Simulation summary

crystal & space group & case & theory & remark & result \\
\hline
Ga_Si near the Si₃N₄/GaN polar-face interfaces & - & depth 2.6 Å in a-Si₃N₄ from interface 1 with the Ga face (0001) of GaN, site with 4 N neighbours & HSE06 & one site in one model; the defect moves or rebonds away from this site; this method missed its lab check & isotropic N-14 hyperfine coupling constant of the atom with the largest spin density, charge state 0 33.3 MHz \\
bixbyite-structure In₂O₃(111) fluorinated to 3.4 F per nm² & - & reaction In* + N2H4(g) → In(N2H4)* at a top In atom (originally bonded to 3 O and 3 F), in-plane supercell area: 1.78 nm2 & rev-vdW-DF2//r2SCAN+rVV10 & not checked against measurements; a state may be metastable & reaction energy of the ligand uptake step -0.83 eV \\
iridium oxide (IrO₂) & P4₂/mnm & rutile type, shear system (110)[001], other stress components held at zero & PBEsol & not checked against measurements; in r2SCAN an instability sets in before the peak & engineering shear strain at peak shear stress 31.5 % \\
titanium trialuminide (Al₃Ti) & I4/mmm & anti-site disordering, D0₂₂, order parameter η = 0.75, η = 1 for full order and 0 for a random solution, moments initially aligned & PBEsol & relaxed without spin & ρ 3.38 g/cm³; ΔV/V_0 vs. the defect-free crystal with equal site count (uncertainty ≥ 0.5 percentage points) 1.4 % \\
tetragonal strontium titanate & - & W_Ti center, charge +1, spin 1/2, about C1 symmetry, nucleus: O with 1 W at 1.94 Å, 1 Ti at 2.01 Å and 2 Sr at 2.72 to 2.74 Å, 1.94 Å from the atom with the most spin & PBEsol on HSE06 geometries & some of the distortion may be the host's own & ¹⁷O A_iso 1.88 MHz; ¹⁷O dipolar hyperfine coupling T (A∥ = a_iso + 2T) -2.10 MHz; quadrupolar coupling constant χ of oxygen-17 -1.00 MHz; integrated spin magnetization in the atom's Voronoi volume 0.022 electrons \\
SiH₃Cl* → SiH₂Cl* + H* on CoSi₂(111), Si-terminated, 1.8 PF₃ nm⁻² precoverage & - & periodic surface cell of 1.12 square nanometres & RPBE//rev-vdW-DF2 & the saddle is mainly another motion than the bond's breaking; DFT didn't follow the whole path; the clean surface's value is doubtful & coverage-induced shift of the transition-state energy from its clean-surface value, both relative to the gas phase 0.27 eV \\
clean (2 × 1) Si(001) surface & - & band of the scissor of GeH2 bonded to Ge (mixed with the scissor of GeH2 bonded to two Ge; one mode per cell) at the reacting site after the step Ge2H6(g) → Ge2H5* + H* (at the two atoms of one dimer (bare Ge and bare Ge)), slab model with a cell area of 2.4 nm² & r2SCAN+rVV10 & not checked against measurements; the product may have lower forms & IR intensity per cell with the field normal to the surface 0.8 km/mol \\
alpha-quartz silica & P3₂21 & nearest-neighbor Naᵢ–Zr_Si pair, charge 0, spin 1/2, about C1 symmetry, nucleus: O with 1 Si at 1.58 Å and 1 Zr at 1.98 Å, 1.98 Å from the atom with the most spin & DD-PBE0 on HSE06 geometries & this charge is never the stable one & ¹⁷O A_iso 4.28 MHz; ¹⁷O dipolar hyperfine coupling T (A∥ = a_iso + 2T) -2.86 MHz; quadrupolar coupling constant χ of oxygen-17 -2.77 MHz; integrated spin magnetization in the atom's Voronoi volume 0.036 electrons \\
N vacancy with 2 H atoms added near the interface between Si₃N₄ and Si(001) & - & 2.1 Å into the a-Si₃N₄ from interface 1 & HSE06 & one site in one model; one charge is only metastable; the passivant doesn't stay bonded at the defect; this method missed its lab check & ε(+2/+1) − E_VBM, Si -0.79 eV \\
β-Si3N4 & P63/m & Si on N's site next to interstitial H, on the N site with 3 Si neighbours at a mean 1.73 Å, net spin 0 μB at charge +2 and 1 μB at charge +1, in a metastable form at charge +1 & HSE06 + one-dimensional multiphonon theory & one charge is never the lowest (negative U); the pair isn't bound at some charges; such values missed their lab check badly, and real capture can be far faster & direct multiphonon-emission cross section for valence-band hole capture at 300 K, q = +1 3.6e-23 cm²; direct multiphonon-emission cross section for valence-band hole capture at 450 K, q = +1 4.4e-22 cm²; nonradiative hole capture coefficient at 300 K, direct multiphonon emission, for a centre initially in charge state +1 4.2e-16 cm³/s; E_a(σ_p) near 300 K, q = +1 before capture 0.15 eV \\
amorphous In-Zn mixed oxide with a molar In-to-Zn ratio of 2:1 & - & In atom (bonded to 6 O at 2.10 to 2.64 Å), undefected host, quenched structure no. 4 & HSE06 on r2SCAN geometries & such values missed their lab check, which had only other elements; a learned potential made the glass & QCC C_Q for In-115 145 MHz \\
Bi in the Mo Σ17 (530)[001] symmetric tilt GB (bcc) & - & one segregated atom for every 0.87 nm² of boundary & r2SCAN & only its sign was checked against measurements & Δ(2γ_int) per solute atom in the Rice-Wang model, solute at its most stable site on either fracture surface (negative = embrittling) -3.41 eV; change in work of separation per area, solute in the most favourable surface site on either side of the fracture -0.63 J m-2 \\
m-Hf₀.₅Zr₀.₅O₂ (1̄01) slab in vacuum (P21/c, 8 cation layers) & - & alternating planes of hafnium and zirconium, uptake of 1 NH₃ per 35 Å² cell on each face & HSE06 on r2SCAN+rVV10 geometries & not checked against measurements & surface energy σ (mean of both faces, relative to the crystal and free NH3 at 0 K) 0.92 J m-2; E_rel w.r.t. monoclinic P21/c bulk and NH₃(g) at 0 K 252.3 meV per cation; integral adsorption energy per NH₃, starting from the uncovered film (negative for exothermic uptake) -1.067 eV \\
CH₃C(CH₂)N adsorbed on Al/Cu-terminated θ-CuAl₂(101) & - & - & rev-vdW-DF2 & this method missed its lab check & formation energy w.r.t. CH₄(g) + NH₃(g) + H₂(g) 2.43 eV \\
an extra Ti atom in amorphous LaAlO3 & - & charge +2, Fermi level at mid-gap, mean over cells' lowest sites & r2SCAN & not checked against measurements; a learned potential made the glass & solution energy relative to bulk Ti -1.81 eV; solution energy (atomic Ti reference) -6.45 eV \\
gaseous Co(CH3N(CH3)NH)Cl & - & - & PW6B95-D3(BJ)//ωB97X-D3(BJ) & - & ΔE(doublet − quartet) 27.5 kJ mol⁻¹ \\
wurtzite AlN & P63mc & C on N's site next to Li on Al's site, charge -2, spin 1/2, about C3v symmetry, nucleus: Al with 4 N at 1.87 to 1.90 Å, 4.25 Å from the atom with the most spin, mean of 6 alike & PBEsol on HSE06 geometries & - & ²⁷Al quadrupolar coupling constant 2.13 MHz; integrated spin magnetization in the atom's Voronoi volume 0.003 electrons \\
coherently strained 2 ML Ni overlayer on Ru(0001) & - & - & PBEsol & the added element's arrangement is assumed & WF 4.97 eV \\
interstitial H in amorphous InGaZnO4 of low density (5.53 g/cm³) & - & 168-atom sample no. 7 & DD-PBE0 + transition-state theory with r2SCAN prefactors & a learned potential made the glass; the activation energy is too high, to judge by measurements & log₁₀ D_eff (cm² s⁻¹) at 100 °C, accounting for trapping in charge state -1, with the Fermi level at the conduction-band minimum -21.9; log₁₀ D_eff (cm² s⁻¹) at 200 °C, accounting for trapping in charge state -1, with the Fermi level at the conduction-band minimum -17.4; log₁₀ D_eff (cm² s⁻¹) at 300 °C, accounting for trapping in charge state -1, with the Fermi level at the conduction-band minimum -14.5; log₁₀ D_eff (cm² s⁻¹) at 400 °C, accounting for trapping in charge state -1, with the Fermi level at the conduction-band minimum -12.4 \\
θ-alumina & C2/m & nearest-neighbor N_O–Ga_Al pair, charge 0, spin 1/2, on the Al site with 4 O at a mean 1.77 Å and the O site with 3 Al at a mean 1.79 Å, about C1 symmetry, nucleus: Al with 3 O at 1.75 to 1.79 Å and 1 N at 1.82 Å, 1.82 Å from the atom with the most spin & r2SCAN on HSE06 geometries & - & ²⁷Al quadrupolar coupling constant 4.89 MHz; integrated spin magnetization in the atom's Voronoi volume 0.002 electrons \\
rutile germanium dioxide & - & Pt_Ge center, total magnetic moment 1 μB for q = +1 and 0 μB for q = 0 & HSE06 & such barriers missed their lab check, and real ones can be far lower & classical electron capture barrier at charge +1 from the configuration coordinate diagram 2.04 eV; E_b (Marcus), electron capture, q = +1 2.38 eV; classical hole capture barrier at charge 0 from the configuration coordinate diagram 0.01 eV; Marcus activation energy for hole capture by the defect in charge state 0 0.02 eV \\
amorphous Ga-Zn mixed oxide with a molar Ga-to-Zn ratio of 1:5 & - & Zn atom (bonded to 4 O; 3.65 Å from the defect) at an O vacancy (charge +2; the missing O was bonded to 1 Ga and 3 Zn; nearest metals Zn at 2.2 Å, Zn at 2.4 Å, Zn at 2.8 Å, Ga at 2.9 Å and Ga at 3.1 Å) & r2SCAN & not checked against measurements; a learned potential made the glass; includes a lasting rearrangement of the glass; without the cell's charged background, about 0.2 eV higher per unit of positive charge; with the core hole its sign may differ & initial-state contribution to the Zn 1s binding energy shift from the average over Zn atoms in the defect-free film 0.21 eV; initial-state contribution to the Zn 1s binding energy shift, referenced to the same atom with no defect present 0.46 eV \\
ZyALD (CpZr(NMe2)3) on clean Ti(0001) & - & non-dissociative adsorption, θ = 0.84 nm⁻² & r2SCAN+rVV10 & partly dissociated, with a bond stretched by over 18%; may include a change of the slab's magnetic state; the slab's magnetism is unchecked; the slab's magnetism is probably much exaggerated; at best metastable, as a reacted form is lower in r2SCAN+rVV10; some Bader basins are ill defined & net atoms-in-molecules (Bader) charge on the adsorbate -3.36 e \\
amorphous Ga-Zn mixed oxide with a molar Ga-to-Zn ratio of 5:1 & - & O atom (bonded to 3 Ga; 2.46 Å from the defect) at an O vacancy (charge 0; the missing O was bonded to 1 Ga and 2 Zn; nearest metals Ga at 1.5 Å, Zn at 1.6 Å, Zn at 2.5 Å, Ga at 3.2 Å and Ga at 3.5 Å) & HSE06 on r2SCAN geometries & such values missed their lab check; a learned potential made the glass & oxygen-17 quadrupolar coupling C_Q 5.98 MHz \\